Computed values

r²SCAN ΔSCF on r²SCAN+rVV10 geometries run on bare NiAl(110), surface Al atom (bonded to 6 Ni and 2 Al, and to F of the adsorbate; 0.3 Å above the adsorbate-free surface's top heavy atom) beside reacted hexafluorobutadiene (split into 2 × F (on Al) and C4F4 (on Al and Ni)), coverage 1.08 per nm² (remark: its lab check passed, but had no case like this; other products may be lower) finished: Al 2p3/2 core-level shift with respect to the substrate line = 0.18 eV, initial-state contribution to the Al 2p3/2 core-level shift relative to the substrate peak = 0.04 eV, Al 2p3/2 final-state shift vs. the substrate line = 0.14 eV
r²SCAN+rVV10//rev-vdW-DF2 run on CH2NH2 on the Al/Rh-terminated (110) surface of RhAl (remark: the same calculation in rev-vdW-DF2 missed its lab check) finished: E_f [CH4(g)/NH3(g)/H2(g) reference] = 0.69 eV
r2SCAN meta-GGA run on a-InGaZnO4 at a low density of 4.75 g/cm³, O atom (bonded to 1 In, 1 Ga and 1 Zn; 3.20 Å from the defect) at interstitial H (charge -1; as H on metal; nearest metals Zn at 1.7 Å, In at 2.1 Å, Zn at 2.9 Å, In at 2.9 Å and Ga at 3.3 Å) (remark: not checked against measurements; a learned potential made the glass; usually not the lowest form at this charge; without the cell's charged background, about 0.2 eV higher per unit of positive charge; with the core hole its sign may differ) finished: initial-state ΔBE(O 1s) vs. the O mean in the defect-free film = 0.34 eV, initial-state oxygen 1s core-electron binding energy minus that of the same atom without the defect = -0.11 eV
DFT (PBEsol) run on polar orthorhombic (Pca21) HfO2, clamped to the polar phase's (101) plane at -2% biaxial strain, in its own lowest orientation (remark: not checked against measurements) finished: shortest cell edge in the pseudocubic setting = 4.917 Å, length of the middle pseudocubic axis = 5.035 Å, maximum pseudocubic lattice parameter = 5.227 Å
LAK ΔSCF on r²SCAN geometries run on orthorhombic Hf0.5Zr0.5O2 thin film between (111)-oriented TiN electrodes, with 5.6 additional oxygen atoms per square nanometer, O atom (bonded to 2 Zr at 2.08 to 2.28 Å and 2 Hf at 2.16 to 2.21 Å; 2.4 Å from the defect's centre; 4.1 Å into the orthorhombic Hf0.5Zr0.5O2 from the electrode's outer plane that the polarization points away from) at an O vacancy (3.8 Å into the orthorhombic Hf0.5Zr0.5O2 from the electrode's outer plane that the polarization points away from) in a stack (remark: atoms' shifts narrowly missed their lab check; one small model of the interface; the oxide has a head-to-head domain wall; the oxide's binding energies are probably too high) finished: O 1s core-electron binding energy (CEBE) from the Fermi level, with one-line calibration to experiment = 531.78 eV
DFT (PBEsol) run on Au2ScAl [Fm-3m], r2SCAN structure finished: mean Fermi velocity v_F = 7.79 ×10⁵ m/s
r²SCAN + Boltzmann transport with a constant relaxation time run on LaPdAs [P63/mmc], r2SCAN-relaxed structure (remark: this method missed its lab check on Hall coefficients for a constant mean free path; the mean Hall coefficient's sign depends on the scattering that is assumed; so anisotropic that a polycrystal's value can lie far from the mean) finished: ordinary Hall effect (OHE) coefficient in a weak a-axis magnetic field at 295 K (negative for electrons) = 178 ×10⁻¹⁰ m³/C, ordinary Hall coefficient R_0 in the low-field limit (T = 295 K, H ∥ c, negative for electrons) = 170 ×10⁻¹⁰ m³/C, direction-averaged ordinary low-field Hall coefficient R_H at 295 K (negative for electrons) = 175 ×10⁻¹⁰ m³/C
ωB97M-V//ωB97X-D3(BJ) run on dissociative electron attachment to gas-phase MoO2ClBr yielding Cl⁻ and MoO2Br (remark: not checked against measurements) finished: thermochemical onset at 0 K = 0.52 eV